At the PBEsol level, BiPd in P6_3/mmc shows a calculated VBM–CBM gap of 0.00 eV. Measurements on BiPd (orthorhombic, Cmc21) find a band gap of 0 eV (a metal, no gap).
At the HSE06 level, BaSnZr2O6 in Amm2 shows a calculated E_g^dir of 4.528 eV.
According to PBE, BiRuO3 in R3m has an atomic volume of 13.4 A^3/atom.
At the MACE-MPA-0 (machine-learned potential) level, NaAgTa2O6 in R3 shows a G_H of 70.12 GPa, an E_Hill of 179.4 GPa, a C11 of 254.6 GPa, a C12 of 75.15 GPa, a C13 of 87.23 GPa and a C33 of 213.8 GPa.